DFT results

PBEsol ΔSCF on r2SCAN+rVV10 geometries predicts that a Cl atom (bonded to Mo, and to Si of the surface) of intact adsorbed MoO2Cl2 on clean NiSi(010) (Pnma setting, b the shortest axis) (adsorbed at a surface density of 0.89 × 10¹⁴ per cm²) (remark: its lab check passed, but had no case like this; the thin slab distorts; the surface is metastable, as it has a lower form) has an E$_B$(Cl 2p3/2) (E$_F$ = 0, calibrated to one experimental line) of 199.00 eV.
HSE06 on r2SCAN geometries gives a Ga atom (bonded to 4 O; 3.64 Å from the defect) at an O vacancy holding one H (charge +1; as H on metal; the missing O was bonded to 2 In and 2 Zn; nearest metals Zn at 1.7 Å, Zn at 2.0 Å, In at 2.1 Å, In at 3.0 Å and In at 3.5 Å) in amorphous InGaZnO4 (cooled at 270 K/ps) (remark: such values missed their lab check; a learned potential made the glass) a ⁷¹Ga quadrupole coupling constant (C_Q) of 10.7 MHz.
transition-state theory on r2SCAN+rVV10 predicts that the reaction RuO4 → RuO3* + O* at a full inhibitor layer of benzenethiol (bound by PhSH → C6H5* + S* + ½ H2; 1.9 per nm²) on bare Ru(0001) surface (lateral cell area 1.57 nm², under 10 Pa of gas) (remark: not checked against measurements; other bonds change too; with estimated vibrations) has a log10 of the site-normalized net reaction rate in s⁻¹ at 150 °C, with competing channels neglected of 4.3, a log10 of the site-normalized net reaction rate in s⁻¹ at 250 °C, with competing channels neglected of 4.3 and a log10 of the site-normalized net reaction rate in s⁻¹ at 350 °C, with competing channels neglected of 4.2.
DFT-r2SCAN gives Mg at the Hf position in ordered Hf$_{0.5}$Zr$_{0.5}$O$_2$ (P2$_1$) (ordered alloy) (remark: the spin is unsure) a N$_{unpaired}$ (q = +2) of 2, a N$_{unpaired}$ (q = 0) of 0.0, a N$_{unpaired}$ (q = -2) of 0.0 and an on-site magnetic moment of Mg in the +2 charge state, integrated over the PAW sphere of 0.00 μB.